crystal  space group  system  functional  remark  result
rhombohedral TeSeO6  R-3, rhombohedral  -  rev-vdW-DF2  -  theoretical band gap 0.6 eV
triclinic ScBi2SbS6  P1, triclinic  uniaxially strained by -1.2% along [001]  r2SCAN  -  lowest optical phonon at the zone centre (negative if imaginary) 36.51 cm⁻¹; mean electronic relative permittivity 9.071; long-wavelength refractive index (mean over directions) 3.012
tetragonal NbPt  P4/mmm, tetragonal  with the lattice vectors of NbRh  BEEF-vdW  without LO-TO splitting  highest zone-center phonon frequency 210 cm⁻¹
orthorhombic MgZr3N  Pmmm, orthorhombic  under 12 GPa  PBEsol  -  density of states within about 0.2 eV of the Fermi level 0.604 states/eV per atom